Calculated properties

Within PBEsol, Cd2Hg2Mg5ZnSe10 (space group No. 6) is found to have an electron effective mass of 0.08 m_e.
Within PBEsol, Rb4HfTe4 (space group No. 121) is found to have an electron effective mass of 0.86 m_e.
Within r²SCAN, GaB4As2P2Sb (space group No. 1) (remark: doubtful) is found to have an electron effective mass of 0.30 m_e.
Cr2CuAgSbS6 (space group No. 5) was studied in LDA, where its electron effective mass equals 0.47 m_e.
Within PBEsol, Cs2Pt2NiSe4 (space group Fmmm) is found to have an electron effective mass of 1.29 m_e.
Within HSE06, magnesium orthogermanate (space group No. 227) is found to have an electron effective mass of 0.35 m_e.
Within HSE06, Cd2HgZnS4 (space group No. 121) is found to have an electron effective mass of 0.15 m_e.
Within rMS-RPBEl, InAl4P5 (space group No. 82) (remark: doubtful) is found to have an electron effective mass of 0.33 m_e.